DFT results

At the rev-vdW-DF2 level, CH3* → CH2* + H* on Si-terminated HfSi(210) (b < c < a) (remark: this method missed its lab check) shows an energy barrier for the surface reaction from the adsorbed initial state of 0.82 eV.
At the RPBE//rev-vdW-DF2 level, the reaction CH3C(O)2CHC(CH)O* → CH3C(O)2CC(CH)O* + H* on Ru(10-15) shows an energy barrier for the surface reaction from the adsorbed initial state of 0.71 eV.
According to rev-vdW-DF2, SiCl2I_ads → SiClI_ads + Cl_ads on silicon-terminated TaSi2(10-12) (remark: this method missed its lab check) has an energy barrier for the surface reaction from the adsorbed initial state of 0.27 eV.
According to r2SCAN+rVV10//rev-vdW-DF2, *SiH2N(C(CH3)(NCH3))(CH3) → *SiHN(C(CH3)(NCH3))(CH3) + *H on δ-Ni2Si(100) (Ni-term., b < a < c) (remark: the same calculation in rev-vdW-DF2 missed its lab check) has an energy barrier for the surface reaction from the adsorbed initial state of 0.37 eV.
At the optB88-vdW//rev-vdW-DF2 level, Mo(NH)Br* → Mo(HBr)N* on the Mo/N-terminated β-Mo2N(001) surface (remark: the same calculation in rev-vdW-DF2 missed its lab check; a lower path, on which other bonds change too, may exist; only an estimate, as no saddle converged) shows an energy barrier for the surface reaction from the adsorbed initial state of 2.70 eV.
According to rev-vdW-DF2, formation of cyclo[CH2CH2CH2CHCH2CH2CHCH]* and H* from cyclo[CH2CH2CH2CH2CH2CH2CHCH]* on the IrAl(110) facet with Al/Ir termination (remark: this method missed its lab check) has an energy barrier for the surface reaction from the adsorbed initial state of 1.23 eV and a saddle-point energy with respect to the gaseous reactant of -0.37 eV.
According to optB88-vdW//rev-vdW-DF2, the reaction SiClCH3* → SiCH3* + Cl* on Si-terminated C49-TiSi2(021) (axes a < c < b) (remark: the same calculation in rev-vdW-DF2 missed its lab check) has an energy barrier for the surface reaction from the adsorbed initial state of 0.30 eV.
At the optB88-vdW//rev-vdW-DF2 level, the H-transfer step from adsorbed CHOH to the Mo(110) surface, CHOH* → COH* + H* (remark: the same calculation in rev-vdW-DF2 missed its lab check) shows an energy barrier for the surface reaction from the adsorbed initial state of 0.21 eV.
At the RPBE//rev-vdW-DF2 level, the reaction (CH3)3CNH2* → (CH3)3CNH* + H* on Si-terminated tetragonal MoSi2(112) shows an energy barrier for the surface reaction from the adsorbed initial state of 1.08 eV and a saddle-point energy with respect to the gaseous reactant of 0.53 eV.
According to rev-vdW-DF2, the decomposition of surface-bound CH3OH to surface-bound CH3O and H on Ir(111) with 13.6 coadsorbed F atoms per nm² (simulation cell of 1.03 nm² in the surface plane) (remark: this method missed its lab check on clean surfaces' barriers) has an energy barrier for the surface reaction from the adsorbed initial state of 1.71 eV, an E_a of the reverse step, with the products adsorbed apart as the reference of 0.58 eV and a ΔE_TS relative to the clean surface (gas-phase reference for both) of -0.26 eV.
At the rev-vdW-DF2 level, the reaction AlO* → Al* + O* on W(110) (remark: this method missed its lab check) shows an energy barrier for the surface reaction from the adsorbed initial state of 0.07 eV.
According to rev-vdW-DF2, the surface reaction NH3* → NH2* + H* on the Si-terminated PtSi(011) surface (axes b < a < c) (remark: this method missed its lab check) has an energy barrier for the surface reaction from the adsorbed initial state of 0.86 eV and a saddle-point energy with respect to the gaseous reactant of -0.32 eV.
At the r2SCAN+rVV10//rev-vdW-DF2 level, SiO* → O* + Si* on Al-terminated Al3Ta(110) (remark: the same calculation in rev-vdW-DF2 missed its lab check) shows an energy barrier for the surface reaction from the adsorbed initial state of 0.13 eV and a saddle-point energy with respect to the gaseous reactant of -2.38 eV.
At the RPBE//rev-vdW-DF2 level, cyclo[CH(SiI3)CHCHCHCH]* ⟶ (Cp)* + SiI3* on NbSi2(10-12) with Si termination (remark: the reactant is unbound in this method, so this means little) shows an energy barrier for the surface reaction from the adsorbed initial state of 0.66 eV.
At the RPBE//rev-vdW-DF2 level, Ti(NH2)Cl3* → Ti(NH)Cl3* + H* on N/Ti-terminated TiN(100) shows an energy barrier for the surface reaction from the adsorbed initial state of 1.47 eV.
According to optB88-vdW//rev-vdW-DF2, the surface reaction Mo(PF3)4_ads → Mo(PF3)3_ads + PF3_ads on Mo3Si(110), Si termination (remark: the same calculation in rev-vdW-DF2 missed its lab check) has an energy barrier for the surface reaction from the adsorbed initial state of 0.83 eV.
At the r2SCAN+rVV10//rev-vdW-DF2 level, O2* → 2 O* on acac-precovered Rh(111) (1.3 acac/nm²) (1.57 nm² cell, acac: acetylacetonate) (remark: the same calculation in rev-vdW-DF2 missed its lab check on clean surfaces' barriers; the slab's lower magnetic state isn't used) shows an energy barrier for the surface reaction from the adsorbed initial state of 0.12 eV and an E_a of the reverse step, with the products adsorbed apart as the reference of 2.95 eV.
At the optB88-vdW//rev-vdW-DF2 level, the surface reaction CHNH* → CNH* + H* on the Si-terminated IrSi(011) surface (axes b < a < c) (remark: the same calculation in rev-vdW-DF2 missed its lab check) shows an energy barrier for the surface reaction from the adsorbed initial state of 1.21 eV.
At the RPBE//rev-vdW-DF2 level, the splitting of surface-bound AlH(N(CH3)3) into surface-bound AlH and N(CH3)3 fragments on the (111) face of copper shows an energy barrier for the surface reaction from the adsorbed initial state of 0.58 eV.
At the RPBE//rev-vdW-DF2 level, CCHC_ads → CCC_ads + H_ads on aluminum-terminated Al3Ti(110) shows an energy barrier for the surface reaction from the adsorbed initial state of 1.50 eV.
At the RPBE//rev-vdW-DF2 level, the reaction SiClN(C(CH3)(NCH(CH3)2))(CH(CH3)2)* → SiN(C(CH3)(NCH(CH3)2))(CH(CH3)2)* + Cl* on Si-terminated NiSi2(111) shows an energy barrier for the surface reaction from the adsorbed initial state of 0.53 eV.
According to rev-vdW-DF2, the surface reaction WO(ads) → W(ads) + O(ads) on Si-terminated t-WSi2(112), t = tetragonal (remark: this method missed its lab check; the saddle has no imaginary mode on a rigid slab; a much lower path may exist) has an energy barrier for the surface reaction from the adsorbed initial state of 1.63 eV.
At the rev-vdW-DF2 level, CH3C(CH2)N* → CH2C(CH2)N* + H* on Ni/Si-terminated NiSi(111) (remark: this method missed its lab check) shows an energy barrier for the surface reaction from the adsorbed initial state of 1.09 eV.
At the r2SCAN+rVV10//rev-vdW-DF2 level, the reaction Rh(Me-amd)* → Rh(CH3NC(CH3)NCH2)* + H* on Al/Rh-terminated RhAl(110) (Me-amd: N,N'-dimethylacetamidinate) (remark: the same calculation in rev-vdW-DF2 missed its lab check; the barrier may be too low, as DFT didn't follow the whole path) shows an energy barrier for the surface reaction from the adsorbed initial state of 0.73 eV.